Computed values

a 6-atom Fe cluster on bare monoclinic HfO2(-111), unreacted with the surface by HSE06+D3(BJ)//r2SCAN+rVV10 (remark: the same calculation in r2SCAN+rVV10 missed its lab check; the program warned about an electronic state; the flat form isn't level) → energy of the heaped or upright form less the flat-lying form -0.19 eV
adsorbed rhodium cluster of 6 atoms on clean MgO(100), non-reacted adsorption configuration by r2SCAN+rVV10 (remark: this method missed its lab check) → energy of the heaped or upright form less the flat-lying form -2.15 eV
a 4-atom Fe cluster on bare TiN(100), unreacted with the surface by RPBE (remark: the same calculation in r2SCAN+rVV10 missed its lab check; the heaped form may be barely stable, or a saddle; its magnetic state differs between methods) → energy of the heaped or upright form less the flat-lying form 0.53 eV
Au_6 cluster on the clean distorted cubic TaN(100) surface, non-reacted adsorption configuration by PBEsol (remark: the same calculation in r2SCAN+rVV10 missed its lab check; the thin slab's layers came apart, and that gain counts as binding; a soft, vacancy-free slab, unlike the real crystal) → energy of the heaped or upright form less the flat-lying form 0.38 eV
adsorbed Cu cluster of 2 atoms on alpha-cristobalite SiO2 (101) having 4.9 Si-H sites per nm², non-reacted adsorption configuration by HSE06+D3(BJ)//r2SCAN+rVV10 (remark: the same calculation in r2SCAN+rVV10 missed its lab check) → energy of the heaped or upright form less the flat-lying form -0.09 eV
adsorbed zinc cluster of 3 atoms on clean AlN(10-10), non-reacted adsorption configuration by r2SCAN+rVV10 (remark: this method missed its lab check; the flat form isn't level) → energy of the heaped or upright form less the flat-lying form 0.37 eV
2-atom nickel nucleus on the surface of monolayer MoSe2, non-reacted adsorption configuration by r2SCAN+rVV10 (remark: this method missed its lab check; rests on an intact structure that is metastable against reacting with the surface) → energy of the heaped or upright form less the flat-lying form 0.91 eV
5-atom palladium nucleus on the surface of monolayer MoS2, non-reacted adsorption configuration by PBEsol (remark: the same calculation in r2SCAN+rVV10 missed its lab check) → energy of the heaped or upright form less the flat-lying form 0.05 eV
Pt_5 cluster on Ru(0001) with a 1/4 ML (2×2) O overlayer in hcp hollow sites, non-reacted adsorption configuration by RPBE (remark: the same calculation in r2SCAN+rVV10 missed its lab check; a larger cell may hold a lower, longer shape; rests on an intact structure that is metastable against reacting with the surface) → energy of the heaped or upright form less the flat-lying form 0.18 eV
W_4 on clean α-Al2O3(0001), non-reacted adsorption configuration by rev-vdW-DF2 (remark: the same calculation in r2SCAN+rVV10 missed its lab check; the flat form isn't level) → energy of the heaped or upright form less the flat-lying form -0.52 eV
3-atom iron nucleus on the surface of monolayer WSe2, non-reacted adsorption configuration by PBEsol (remark: the same calculation in r2SCAN+rVV10 missed its lab check; the flat form isn't level) → energy of the heaped or upright form less the flat-lying form -0.12 eV
a 2-atom Sb cluster on Cu(111), unreacted with the surface by r2SCAN+rVV10 (remark: this method missed its lab check) → energy of the heaped or upright form less the flat-lying form 2.34 eV
Rh_6 on 2D hexagonal BN (monolayer), non-reacted adsorption configuration by r2SCAN+rVV10 (remark: this method missed its lab check) → energy of the heaped or upright form less the flat-lying form -2.59 eV
W_5 on clean α-MoO3(010), non-reacted adsorption configuration by r2SCAN+rVV10 (remark: this method missed its lab check; may include a change of the surface itself; an atom lies within the surface; a much lower form may have been missed; rests on an intact structure that is metastable against reacting with the surface) → energy of the heaped or upright form less the flat-lying form -1.98 eV
adsorbed Ir cluster of size n = 2 on W(110), non-reacted adsorption configuration by PBEsol (remark: the same calculation in r2SCAN+rVV10 missed its lab check) → energy of the heaped or upright form less the flat-lying form 4.86 eV
adsorbed gold cluster of 6 atoms on clean ZrN(100), non-reacted adsorption configuration by RPBE (remark: the same calculation in r2SCAN+rVV10 missed its lab check; a larger cell may hold a lower, longer shape; the program warned about an electronic state) → energy of the heaped or upright form less the flat-lying form 0.77 eV
adsorbed Cu cluster of size n = 5 on Ti(0001), non-reacted adsorption configuration by PBEsol (remark: the same calculation in r2SCAN+rVV10 missed its lab check; a larger cell may hold a lower, longer shape; the program warned about an electronic state; the slab's magnetism may be an artefact) → energy of the heaped or upright form less the flat-lying form 1.28 eV
W2 adsorbed on single-layer 1T-HfS2, non-reacted adsorption configuration by HSE06+D3(BJ)//r2SCAN+rVV10 (remark: the same calculation in r2SCAN+rVV10 missed its lab check; rests on an intact structure that is metastable against reacting with the surface; the program warned about an electronic state) → energy of the heaped or upright form less the flat-lying form 0.72 eV
a 3-atom Cu cluster on Si(111), with one H on each top Si atom, unreacted with the surface by PBEsol (remark: the same calculation in r2SCAN+rVV10 missed its lab check; rests on an intact structure that is metastable against reacting with the surface) → energy of the heaped or upright form less the flat-lying form -0.17 eV
Sn_6 on β-Mo2N-structured tetragonal W2N(001), bare surface, non-reacted adsorption configuration by r2SCAN+rVV10 (remark: this method missed its lab check; the program warned about an electronic state; the slab's magnetism may be an artefact; the surface is metastable, as it has a lower form) → energy of the heaped or upright form less the flat-lying form 0.00 eV
Rh_2 on graphene, non-reacted adsorption configuration by r2SCAN+rVV10 (remark: this method missed its lab check) → energy of the heaped or upright form less the flat-lying form 0.54 eV
Ru_2 adsorbed on pristine β-Mo2N(001), non-reacted adsorption configuration by r2SCAN+rVV10 (remark: this method missed its lab check; rests on an intact structure that is metastable against reacting with the surface; the slab's magnetism may be an artefact) → energy of the heaped or upright form less the flat-lying form 1.99 eV
adsorbed indium cluster of 4 atoms on clean GaN(10-10), non-reacted adsorption configuration by PBEsol (remark: the same calculation in r2SCAN+rVV10 missed its lab check) → energy of the heaped or upright form less the flat-lying form 1.03 eV
adsorbed Cu cluster of size n = 6 on Ir(111), non-reacted adsorption configuration by r2SCAN+rVV10 (remark: this method missed its lab check) → energy of the heaped or upright form less the flat-lying form 0.86 eV
4-atom copper nucleus on the surface of monolayer MoTe2, non-reacted adsorption configuration by rev-vdW-DF2 (remark: the same calculation in r2SCAN+rVV10 missed its lab check) → energy of the heaped or upright form less the flat-lying form 0.04 eV
adsorbed copper cluster of 5 atoms on clean TiC(100), non-reacted adsorption configuration by r2SCAN+rVV10 (remark: this method missed its lab check) → energy of the heaped or upright form less the flat-lying form -0.12 eV
a 4-atom Ag cluster on bare β-Si3N4(0001), unreacted with the surface by r2SCAN+rVV10 (remark: this method missed its lab check; the surface is metastable, as it has a lower form) → energy of the heaped or upright form less the flat-lying form 0.09 eV
Cu_5 adsorbed on 4H-SiC(0001) precovered with 1 ML of H (one atop each topmost Si), non-reacted adsorption configuration by r2SCAN+rVV10 (remark: this method missed its lab check; rests on an intact structure that is metastable against reacting with the surface; the flat form isn't level) → energy of the heaped or upright form less the flat-lying form -0.17 eV
Cu6 adsorbed on single-layer 1T-PtSe2, non-reacted adsorption configuration by PBEsol (remark: the same calculation in r2SCAN+rVV10 missed its lab check) → energy of the heaped or upright form less the flat-lying form 0.10 eV
a 5-atom Cu cluster on bare monoclinic ZrO2(-111), unreacted with the surface by rev-vdW-DF2 (remark: the same calculation in r2SCAN+rVV10 missed its lab check) → energy of the heaped or upright form less the flat-lying form 0.42 eV
a 3-atom Cu cluster on bare rutile TiO2(110), unreacted with the surface by rev-vdW-DF2 (remark: the same calculation in r2SCAN+rVV10 missed its lab check; depends on the slab's thickness) → energy of the heaped or upright form less the flat-lying form -0.10 eV